{"formula": "gaseous GeHEt", "case": "name: ethylhydridogermanium", "xc": "binary-encounter-Bethe (BEB) theory on G0W0 levels//ωB97X-D3(BJ)", "remark": "not checked against measurements", "total electron-impact ionization cross section at 70 eV [Å²]": 10.7, "total electron-impact ionization cross section at 100 eV [Å²]": 10.0, "total electron-impact ionization cross section at 200 eV [Å²]": 7.54, "total electron-impact ionization cross section at 500 eV [Å²]": 4.24, "total electron-impact ionization cross section at 1000 eV [Å²]": 2.53}
{"formula": "gaseous CClBr2", "case": "name: dibromochloromethyl radical", "xc": "binary-encounter-Bethe (BEB) theory on G0W0 levels//ωB97X-D3(BJ)", "remark": "not checked against measurements", "total electron-impact ionization cross section at 70 eV [Å²]": 13.6, "total electron-impact ionization cross section at 100 eV [Å²]": 12.9, "total electron-impact ionization cross section at 200 eV [Å²]": 9.76, "total electron-impact ionization cross section at 500 eV [Å²]": 5.51, "total electron-impact ionization cross section at 1000 eV [Å²]": 3.29}